First-principles data

crystal; symmetry; system; theory; remark; result
Cd3SeTe2; P3m1; Cl_Se defect (site 1 of 2), substituted fraction x = 1/6; MACE-MPA-0 (machine-learned potential); -; ΔE_sub -0.11 eV
B3N2P; Cm; -; PBE; -; "cell parameter a 13.90 Å; b 2.678 Å; lattice constant c 3.368 Å; mass density 2.477 g/cm3; average distance from each atom to its closest neighbor 1.507 Å; β (conventional cell) 102.1 °"
NiClI; R3m; sheet, 3-layer-thick film; HSE03; doubtful: the run may have ended in a false, metastable or unconverged electronic or spin state; maximum local spin moment 1.545 μ_B
Mg3H2Cl4; I4/mmm; (100) face, slab thickness = 7.3 Å; MACE-MPA-0 (machine-learned potential); -; E_surf 0.04 J m⁻²
ZnCl2; Pna21; (100) surface, 12.8 Å film; PBEsol; -; E_vac − E_VBM 7.12 eV
Ag10P2S8ICl3; Cm; -; WC; -; effective mass of electrons 0.21 m₀
SnSi5Ge6; Pm; neutral Ge-on-Si antisite (site 4 of 5), 24-atom cell, from the pure elements; PBE; doubtful; E_f -0.02 eV
ordered In0.6Al0.4P0.8Sb0.2; P1; neutral V_In defect (next to 4 P), 30-site supercell; r2SCAN; doubtful; "net spin magnetization integrated over the cell 0.497 μ_B; maximum local spin moment 0.144 μ_B"
ordered GaTe0.25Se0.75; P3m1; neutral H_i defect, 32 atoms per supercell, pure elements as reference; PBE+D4; doubtful: it includes the strain energy of another functional's geometry; E_f 1.67 eV
NbWS2Se2; Cm; -; MS2; doubtful: it includes the strain energy of another functional's geometry; ΔHf -0.84 eV/atom
IrPtSi2; Pmc21; (010) face, slab thickness = 6.0 Å; optB88-vdW; doubtful: it includes the strain energy of another functional's geometry; E_surf 2.00 J m⁻²
Sb2SeTe2; R-3m; sheet, 2 layers; r²SCAN+rVV10; -; CBM depth below vacuum 4.65 eV
B2 CoFe; -; (110) face, slab thickness = 5.9 Å; r2SCAN; doubtful: it includes the strain energy of another functional's geometry; E_surf 2.71 J m⁻²
W4Mo; C2/m; (100) surface, 12.9 Å film; PBEsol; -; "average distance from each atom to its closest neighbor 2.622 Å; slab thickness d between the centres of the outermost atoms 11.20 Å; shortest interatomic distance 2.511 Å"
Al7AsSb6; R3m; neutral V_Al defect (site 3 of 7), 42-site supercell; r2SCAN; doubtful: the moment doesn't fit the electron count, so bands are partly filled on this k-mesh; "net spin magnetization integrated over the cell 1.222 μ_B; maximum local spin moment 0.163 μ_B"
CoPd; R-3m; (11-20) face, slab thickness = 9.2 Å; MEAM (force field); -; E_surf 2.04 J m⁻²